DFT results

Within r2SCAN, Lu3SeS2 in P-3m1 is found to have a density of 9.16 g/cm³, an energy above competing phases of 17 meV/atom, a cohesive energy of 5.54 eV/atom and a states at Fermi level of 0.44 per eV per atom.